{"compound": "beta-Sn [010](201) STGB", "method": "GGA-PBEsol", "remark": "not checked against measurements; a lower structure may exist; the work of separation may be too high; the cut leaves faces that lie above the crystal's plain ones; may depend on the cell's size; the boundary is a wide layer", "W_sep (work of separation) [J/m^2]": 1.00}
{"compound": "bare W(110)", "system": "reaction Ru(EtCp)2 → Ru(EtCp)* + EtCp* (Ru(EtCp)2 = bis(ethylcyclopentadienyl)ruthenium) at a full inhibitor layer of 3-hexyne (bound by hexyne → C6H9* + ½ H2; 3.4 per nm²), 1.48 nm² cell", "method": "optB88-vdW//r2SCAN+rVV10", "remark": "not checked against measurements; from a constrained structure, not a true saddle; its electronic state is in doubt", "saddle-point energy relative to the isolated reactants [eV]": 8.14, "E_a from the adsorbed state [eV]": 9.10, "increase in TS energy caused by the inhibitor, relative to the uninhibited surface, each at its best site [eV]": 10.90}
{"compound": "H-precovered GaN(0001)", "system": "reaction H(g) + H* → H2(g) (abstraction by a radical) at a surface Ga atom, H coverage of 3/4 monolayer, surface supercell of 1.05 nm²", "method": "ωB97M-V//r2SCAN+rVV10", "remark": "not checked against measurements", "reaction energy after desorption of the gaseous product, relative to the separated reactants [eV]": -0.97, "pre-desorption reaction energy, from separated reactants to adsorbed products [eV]": -1.23, "ΔE_des of the gaseous product [eV]": 0.26}
{"compound": "InGaZnO4 in the amorphous phase", "system": "In atom (with a share of the trapped electrons; neighbours O at 2.14, 2.32, 2.46 and 2.47 Å; nearest metal Zn at 3.04 Å; 2.65 Å from the defect) at interstitial H (charge -1; as a hydroxyl; nearest metals Zn at 2.3 Å, Zn at 2.5 Å, Zn at 2.6 Å, In at 2.7 Å and Ga at 3.3 Å)", "method": "LAK on r2SCAN geometries", "remark": "such values missed their lab check, which had only other elements; a learned potential made the glass; it may ionize in a larger cell; metals trap two of the electrons, and in HSE06 such forms are almost never as stable as charge +1", "quadrupole coupling constant C_Q of ¹¹⁵In [MHz]": -423, "electric field gradient asymmetry parameter": 0.53}
{"compound": "Rh", "space_group": "Fm-3m, no. 225", "system": "freestanding 3.08-nm-thick (111)-oriented thin film, 14 monolayers, 300 K, transport along [10-1], projected onto atomic spheres", "method": "r²SCAN", "remark": "magnetic here, unlike the bulk, perhaps spuriously; functionals differ widely on its moments", "fraction of the ballistic conductance carried by layer 1 from the top [%]": 7.9, "fraction of the ballistic conductance carried by layer 2 from the top [%]": 7.6, "fraction of the ballistic conductance carried by layer 3 from the top [%]": 6.5, "fraction of the ballistic conductance carried by layer 4 from the top [%]": 6.8, "fraction of the ballistic conductance carried by layer 5 from the top [%]": 7.1, "fraction of the ballistic conductance carried by layer 6 from the top [%]": 7.1}
{"compound": "Al2Cu", "space_group": "I4/mcm, no. 140", "system": "V_Cu defect", "method": "RPBE", "remark": "the same calculation in r2SCAN missed its lab check on diffusion in compounds", "activation energy for migration within the ab plane [eV]": 1.17, "activation enthalpy of diffusion perpendicular to c, ΔH_f + ΔH_m, at stoichiometry and 300 °C [eV]": 1.95, "migration energy along the c axis [eV]": 0.69, "Q∥c (formation plus migration), stoichiometric crystal at 300 °C [eV]": 1.46}
{"compound": "amorphous In-Ga-Zn oxide (In:Ga:Zn = 3:2:1)", "system": "Ga atom (bonded to 4 O; to 5 O without the defect; 2.28 Å from the defect) at an O vacancy holding one H (charge +1; as H on metal; the missing O was bonded to 2 In and 2 Ga; nearest metals In at 2.0 Å, Ga at 2.3 Å, In at 2.3 Å, Ga at 2.4 Å and In at 2.9 Å)", "method": "r²SCAN", "remark": "such values missed their lab check; a learned potential made the glass", "NQCC C_Q for Ga-71 [MHz]": -16.9, "electric field gradient asymmetry parameter": 0.83}
{"compound": "N vacancy close to the Si3N4/GaN interface for the two polar orientations of GaN", "system": "interface 1 between GaN (Ga face, (0001)) and amorphous Si3N4, 5.5 Å into the Si3N4, 3 Si nearest neighbours", "method": "r²SCAN", "remark": "one site in one model; one charge is only metastable; the defect moves or rebonds away from this site; the same calculation in HSE06 missed its lab check", "trap energy E_T − E_V for the +1/0 transition, with respect to the GaN valence band [eV]": 2.44}
{"compound": "zincblende InAs", "system": "H_i defect, +1 charge state, 1 × 10²⁰ defects per cm³, excluding phonon scattering by free carriers", "method": "r2SCAN + T-matrix and Boltzmann transport", "remark": "this method missed its lab check on dopants that give free carriers; the defect's scattering is probably a little low; the host's gap nearly or wholly closes in this functional; rough, as an atom is too loosely held to be harmonic", "defect contribution to the mean phonon scattering rate at 0.5 THz [ns⁻¹]": 0.30, "defect contribution to the mean phonon scattering rate at 1 THz [ns⁻¹]": 28, "defect contribution to the mean phonon scattering rate at 1.5 THz [ns⁻¹]": 45, "defect contribution to the mean phonon scattering rate at 2 THz [ns⁻¹]": 30}
{"compound": "SnTiNi2", "space_group": "Fm-3m, no. 225", "system": "structure optimized with r2SCAN", "method": "HSE06 + Boltzmann transport with a constant mean free path", "remark": "not checked against measurements; the lattice has imaginary phonons at 295 K in one or more functionals", "transverse orbital magnetoresistance Δρ/ρ at Bλ = 100 T nm (averaged over three axes) [%]": 0.62, "transverse orbital magnetoresistance Δρ/ρ at Bλ = 1000 T nm (averaged over three axes) [%]": 40, "ordinary (orbital) longitudinal magnetoresistance averaged over three axes at a field–mean-free-path product of 100 T nm [%]": 0.15, "ordinary (orbital) longitudinal magnetoresistance averaged over three axes at a field–mean-free-path product of 1000 T nm [%]": 2.2}
{"compound": "reaction 2 NH2* → NH3* + NH* on N/Ti-terminated TiN(100)", "method": "harmonic transition-state theory on optB88-vdW//rev-vdW-DF2", "remark": "the same calculation in rev-vdW-DF2 missed its lab check on barriers; a lower minimum than the products' lies just after the saddle", "log10 of the reverse rate constant in s⁻¹ at 300 °C, per site at unit coverages": 13.1}
{"compound": "SiO2 film on the Si(001) substrate in model 2", "system": "model's 83 O atoms bonded to two Si in the amorphous SiO2 in a stack", "method": "PBEsol on HSE06 geometries", "remark": "atoms' shifts narrowly missed their lab check; one small model of the interface", "mean initial-state O 1s core-level shift (CLS), referenced to the average BE inside the a-SiO2 [eV]": 0.05, "min. initial-state O 1s CLS (vs. a-SiO2 interior average) [eV]": -0.28, "maximum initial-state O 1s XPS chemical shift, measured from the mean peak position inside the amorphous SiO2 [eV]": 0.45}
{"compound": "clean Ru(0001)", "system": "Si atom (bonded to N and 3 C) of intact adsorbed SiMe3(NEt2), surface coverage 0.99 nm⁻²", "method": "r2SCAN ΔSCF on r2SCAN+rVV10 geometries", "remark": "not checked against measurements", "initial-state part of the Si 2p3/2 shift (relative to Si bonded to N and 3 C in gaseous SiMe3(NEt2), after adding the adsorbate-free surface's work function) [eV]": 2.21}
{"compound": "gas-phase dissociation SH(OMe)⁻ → SH + OCH3⁻", "method": "ωB97M-V//ωB97X-D3(BJ)", "remark": "not checked against measurements", "E_diss at 0 K [eV]": 1.28}
{"compound": "F atom transfer from adsorbed AlH3F to the Al-terminated Al3Ti(110) surface, leaving AlH3*", "method": "harmonic transition-state theory on RPBE//rev-vdW-DF2", "decadic logarithm of the forward rate coefficient in s⁻¹ at 200 °C": 9.9, "decadic logarithm of the forward rate coefficient in s⁻¹ at 300 °C": 10.4, "decadic logarithm of the forward rate coefficient in s⁻¹ at 400 °C": 10.8, "log10 of the reverse rate constant in s⁻¹ at 300 °C, per site at unit coverages": 11.6}
{"compound": "zinc-blende GaP", "space_group": "F-43m", "system": "As on Ga's site, in the growth that favours it most, with chemical potentials relative to the elements of 0 eV for As and -1.05 eV for Ga", "method": "r2SCAN with HSE06 band edges", "remark": "the defect may not keep this charge in a larger cell; an unsure finite-size correction; not checked against measurements", "formation energy in the -4 charge state with the Fermi level at the valence band maximum [eV]": 11.62}
{"compound": "PtZr6Sb2", "space_group": "P-62m, no. 189", "system": "structure optimized with r2SCAN", "method": "GGA-PBEsol", "(ρ₀λ)_a, constant mean free path [×10⁻¹⁶ Ω m²]": 45.8, "resistivity–mean free path product for transport along c, constant-λ approximation [×10⁻¹⁶ Ω m²]": 7.79, "resistivity-mean free path product ρλ in the constant-λ approximation (from the orientationally averaged conductivity) [×10⁻¹⁶ Ω m²]": 17.4}
{"compound": "wurtzite GaN with Sc on 41.7% of the cation sites", "system": "(0001) film at +3% biaxial strain, one quasi-random Ga28Sc20N48 cell, uniform polarization reversal through the layered hexagonal structure", "method": "GGA-PBEsol", "remark": "the same calculation in r2SCAN+rVV10 missed its lab check; real films switch at far lower fields", "E_c,int from the path's maximum slope, forward direction [MV/cm]": 11.0, "E_c (intrinsic, max. path slope, backward) [MV/cm]": 11.1}
{"compound": "SiHI3 on Si-terminated CoSi2(111)", "method": "rev-vdW-DF2", "remark": "this method missed its lab check", "adsorbate binding energy (negative = attractive) [eV]": -0.67, "formation energy relative to HI(g), SiH4(g) and H2(g) [eV]": -2.68}
{"compound": "aqueous-phase reaction between Si(NH2)3(NHSiH3) and H3PO4 giving Si(NH2)3(OP(O)(OH)2) and SiH3(NH2)", "system": "1 M undissociated species in pure water, implicit solvent only", "method": "DLPNO-CCSD(T)/CBS//B3LYP-D4 plus ωB97M-V/SMD solvation", "remark": "checked against only a few measurements", "free-energy change ΔG from reactants to products at 25 °C [kJ mol⁻¹]": -73.0}
{"compound": "Ge(OMe)4 adsorbed on bare Cu(111)", "system": "intact molecule, surface coverage 1.14 nm^-2", "method": "r2SCAN+rVV10", "remark": "at best metastable, as a reacted form is lower in r2SCAN+rVV10", "Bader net charge on the adsorbed molecule or its fragments [e]": -0.82, "adsorbate-induced work function change [eV]": -0.65}
{"compound": "MoHO2F on Mo(110)", "method": "r2SCAN+rVV10//rev-vdW-DF2", "remark": "the same calculation in rev-vdW-DF2 missed its lab check", "formation energy referenced to solid Mo and gas-phase HF, H2O and H2 [eV]": -4.26}
{"compound": "Ga2O3 in the amorphous phase", "system": "O atom (of those within 4 Å) whose 1s level changes most at an O vacancy (charge 0)", "method": "r2SCAN with a full core hole", "remark": "such values missed their lab check; a learned potential made the glass; some sites include a lasting rearrangement of the glass", "photon energy at which the O K-edge absorption cross-section rises to 0.25 Mb (mean of 17 sites, 1 eV broadening, calibrated on the experimental ZnO peak) [eV]": 532.51, "O K-edge XAS leading-edge position at a cross section of 0.25 Mb, minimum over 17 absorbing sites, with 1 eV broadening and energies calibrated to the measured ZnO peak [eV]": 531.52, "maximum O K-edge absorption onset over 17 sites (cross-section threshold 0.25 Mb, 1 eV broadening, calibrated to the measured ZnO peak) [eV]": 533.22, "standard deviation (1σ) of the O K-edge absorption onset over 17 sites [eV]": 0.48, "O K-edge XAS onset energy averaged over the 12 sites coordinated by 3 Ga (at a cross section of 0.25 Mb, broadened by 1 eV, aligned to the experimental ZnO peak) [eV]": 532.66, "O K-edge XAS onset energy averaged over the 3 sites coordinated by 4 Ga (at a cross section of 0.25 Mb, broadened by 1 eV, aligned to the experimental ZnO peak) [eV]": 532.49}
{"compound": "an O vacancy near the interface of amorphous Al2O3 on amorphous InGaZn4O7", "system": "2.2 Å into the amorphous InGaZn4O7 from interface 1", "method": "r²SCAN", "remark": "one site in one model; a metastable level in HSE06; the glass itself may hold the carrier; the same calculation in HSE06 missed its lab check", "+1/0 CTL referenced to the VBM of amorphous InGaZn4O7 [eV]": 0.71}